Calculated properties

| crystal | space group | system | method | remark | result |
|---|---|---|---|---|---|
| eta-Ta2N3 | Pnma | - | r2SCAN meta-GGA | has imaginary modes | frequency of the most unstable phonon mode -117 cm-1; largest phonon frequency in the Brillouin zone 793 cm-1 |
| monoclinic BaMo2TeO9 | - | - | r2SCAN meta-GGA | signs depend on the cell's orientation | piezo constant e14 0.49 C/m²; piezo constant e16 0.94 C/m²; piezo constant e21 0.29 C/m²; piezo constant e22 1.13 C/m²; piezo constant e23 0.38 C/m²; piezo constant e25 0.07 C/m² |
| rhombohedral As1 O3 Sc1 | #160 | - | r2SCAN meta-GGA | signs depend on the cell's orientation | piezoelectric constant d15 -26.1 pC/N; piezoelectric constant d22 4.5 pC/N; piezoelectric constant d31 -1.3 pC/N; piezoelectric constant d33 -1.8 pC/N |
| orthorhombic Nb4 Si5 V2 | #72 | - | r2SCAN meta-GGA | - | root-mean-square displacement of Nb along one axis at 0 K 0.033 Å; root-mean-square displacement of V along one axis at 0 K 0.038 Å; root-mean-square displacement of Si along one axis at 0 K 0.046 Å |
| tetragonal ordered Ba0.5Ca0.5ScF5 | #139 | absolute temperature 300 K | r2SCAN meta-GGA | - | ω at 50% κph accumulation 57 cm-1; ω at 90% κph accumulation 282 cm-1 |
| RbHf2(PO4)3 | R-3c | at 300 K | r2SCAN meta-GGA | - | lattice contribution to the thermal conductivity 1.4 W m-1 K-1; phonon thermal conductivity of the isotopically pure crystal 1.4 W m-1 K-1; lattice thermal conductivity of a polycrystal with 100 nm grains 1.2 W m-1 K-1; lattice component of thermal diffusivity 0.71 mm²/s; ρc_v 1.90 MJ/(m³ K); heat-capacity-weighted anharmonic linewidth-to-frequency ratio in percent 4.1 |
| Ca2MnFeO5 | Pnma | - | r²SCAN+U | - | average frequency weighted by the Ca partial VDOS 213 cm-1; average frequency weighted by the Mn partial VDOS 286 cm-1; average frequency weighted by the Fe partial VDOS 274 cm-1; average frequency weighted by the O partial VDOS 400 cm-1 |
| monoclinic As2 O9 Zr2 | #12 | absolute temperature 300 K | r2SCAN meta-GGA | - | third-order force as a percentage of the second-order force for classical thermal displacements 15; % of heat-carrying phonon scattering from 4ph processes 26; percentage of κ_lat carried by phonon coherences 15 |
| orthorhombic F5 K1 Na1 Nb1 O1 | #33 | absolute temperature 300 K | r2SCAN meta-GGA | - | lattice contribution to the thermal conductivity 0.87 W m-1 K-1; phonon thermal conductivity of the isotopically pure crystal 0.87 W m-1 K-1; lattice thermal conductivity of a polycrystal with 100 nm grains 0.81 W m-1 K-1; lattice component of thermal diffusivity 0.39 mm²/s; ρc_v 2.22 MJ/(m³ K); heat-capacity-weighted anharmonic linewidth-to-frequency ratio in percent 7.2 |
| hexagonal Br1 K3 Mo2 O7 | #194 | - | r2SCAN meta-GGA | - | static k value 8 |
| cubic ordered ZnTe0.75Se0.25 | #215 | - | r²SCAN and r²SCAN+rVV10 | - | maximum Pockels coefficient r_max 3.69 pm/V; max. electro-optic FOM (n³r) 76.1 pm/V; maximum n³r/ε with ε along the applied field 7.46 pm/V; RI 2.744 |
| monoclinic As1 Ba1 Se2 | #5 | - | r²SCAN+rVV10 | has imaginary modes | frequency of the most unstable phonon mode -21 cm-1; largest phonon frequency in the Brillouin zone 265 cm-1; highest zone-centre LO frequency 265 cm-1 |
| hexagonal Cu3 Sn1 | #194 | Cu 2p core level, reference: copper, in space group 225 | r2SCAN meta-GGA | - | BE relative to EF 933.18 eV; shift in binding energy 0.48 eV; initial-state term of the binding energy shift ΔEB 0.31 eV; BE shift due to core-hole screening 0.18 eV |
| orthorhombic Ge4 La3 Ni4 | #71 | - | r2SCAN meta-GGA | - | % change in a per 1% change in cell volume 0.42; relative change in lattice constant b (%) for a volume expansion of 1% 0.29; percent c-axis strain at 1% volumetric strain 0.28 |
| orthorhombic tantalum(V) nitride (Ta3N5) | #63 | - | r²SCAN + SOC | - | intrinsic Seebeck coefficient along the a axis at 900 K -672 uV/K; Sb (undoped, 900 K) 818 uV/K; Sc (undoped, 900 K) 395 uV/K |
| monoclinic As1 Cd1 Sb1 Sn1 | #9 | - | r²SCAN + SOC | The undoped crystal's own electrons and holes change the coefficient by 10 μV/K or more up to 10¹⁹ per cm³ at 300 K, up to 10¹⁹ at 600 K and up to 10²⁰ at 900 K, and the second set's often at heavier doping and lower temperature too. Those values, of which some even have their sign reversed, hang on the gap, and on giving electrons and holes the same relaxation time. r2SCAN usually makes a gap too narrow. HSE06 gives these bands a gap of 0.09 eV | intrinsic conductivity per unit relaxation time (σ/τ) at T = 300 K 0.36 ×10¹⁸ per Ω m s; intrinsic conductivity per unit relaxation time (σ/τ) at T = 600 K 1.1 ×10¹⁸ per Ω m s; intrinsic conductivity per unit relaxation time (σ/τ) at T = 900 K 2.2 ×10¹⁸ per Ω m s |
| monoclinic Cu1 S3 Sn1 Y1 | #11 | conduction electrons | HSE06 + SOC | - | Seebeck coefficient α for a doping density of 1e+18/cm³ at 300 K -507 uV/K; Seebeck coefficient α for a doping density of 1e+19/cm³ at 300 K -312 uV/K; Seebeck coefficient α for a doping density of 1e+20/cm³ at 300 K -149 uV/K; Seebeck coefficient α for a doping density of 1e+21/cm³ at 300 K -42 uV/K |
| tetragonal Pt2 Rh1 Sn1 | #123 | - | r2SCAN meta-GGA | - | EPC constant λ 0.40; relative contribution of the three lowest phonon branches to λ 41 %; Tc 0.25 K; anisotropic superconducting transition temperature 0.37 K; superconducting transition temperature from the McMillan formula 0.28 K; Allen–Dynes Tc 0.28 K |
| tetragonal actinium oxybromide (AcOBr) | #129 | - | r2SCAN meta-GGA | - | phonon free energy at 50 K 34 meV per atom; phonon free energy at 100 K 29 meV per atom; phonon free energy at 200 K 8 meV per atom; phonon free energy at 298 K -24 meV per atom; phonon free energy at 600 K -162 meV per atom; phonon free energy at 1000 K -404 meV per atom |
| orthorhombic Cu1 S3 Sc1 Sr1 | #63 | absolute temperature 600 K | r2SCAN meta-GGA | - | intragranular κ_lat along the a axis (grain size 100 nm) 1.8 W m-1 K-1; κL along b in a single 100 nm grain 0.81 W m-1 K-1; c-axis lattice thermal conductivity of a single 100 nm grain 1.1 W m-1 K-1 |
| orthorhombic Ca3 Mo1 N4 | #31 | absolute temperature 300 K | r2SCAN meta-GGA | - | median phonon MFP for thermal transport 51 nm; median vg of heat-carrying phonons 3.7 km s⁻¹; median relaxation time of heat-carrying phonons 14 ps |
| monoclinic S3 Se1 Sr4 | #12 | - | r²SCAN+rVV10 and r²SCAN | - | strongest infrared line wavenumber 187 cm-1; intensity of the strongest infrared line 722 km/mol; sum of IR intensities 2488 km/mol; highest infrared-active longitudinal optical mode frequency 279 cm-1 |
| rhombohedral tricalcium tungstate (Ca3WO6) | #148 | hole carriers | r²SCAN + SOC | The holes are so heavy that they may hop rather than move in bands, which the calculation assumes | Seebeck coefficient α for a doping density of 1e+18/cm³ at 600 K 830 uV/K; Seebeck coefficient α for a doping density of 1e+19/cm³ at 600 K 632 uV/K; Seebeck coefficient α for a doping density of 1e+20/cm³ at 600 K 433 uV/K; Seebeck coefficient α for a doping density of 1e+21/cm³ at 600 K 235 uV/K |
| monoclinic O3 Sb1 Y3 | #12 | absolute temperature 300 K | r2SCAN meta-GGA | - | lattice contribution to the thermal conductivity parallel to a 2.2 W m-1 K-1; lattice thermal conductivity along [010] 3.2 W m-1 K-1; κL,c 1.8 W m-1 K-1 |